Crystal; Space group; Case; Functional; Average outward displacement of the defect's nearest neighbors [Å]; Maximum change in position of a host atom [Å]
rock-salt NaBr; Fm-3m, cubic; neutral bromine vacancy (V_Br), supercell of 32 atoms; PBE; 0.044; 0.044
HfTeS2; P2_1/m, monoclinic; neutral hafnium vacancy (V_Hf), supercell of 32 atoms; r²SCAN+D3(BJ); 0.080; 0.467